Simulation summary

crystal	space group	functional	valence-band spin splitting Δ_v [meV]	coefficient α of the SOC-induced valence-band spin splitting [eV Å]	spin-splitting energy ΔE (CB) [meV]	spin-splitting parameter α of the conduction band [eV Å]
C16H11Cl2NO4	P-1	r2SCAN + SOC	0.00	0.00	0.00	0.00
(NH4)2PtI6	Fm-3m	r2SCAN + SOC	0.00	0.00	0.00	0.00
PbMg(SO₄)₂	C2/m	r2SCAN + SOC	0.00	0.00	0.00	0.00
VOF3	P21/c	r2SCAN + SOC	0.00	0.00	0.00	0.00
KNb₂Cl₁₁ (potassium niobium chloride)	P1̄	r2SCAN + SOC	0.00	0.00	0.00	0.00
ordered Rb₀.₅K₁.₅MoO₄	P3̄m1	r2SCAN + SOC	0.00	0.00	0.00	0.00
CaZnAs (calcium zinc arsenide)	C2/m	r2SCAN + SOC	0.00	0.00	0.00	0.00
Na(H3PO4)(H2PO4)	P21/c	r2SCAN + SOC	0.00	0.00	0.00	0.00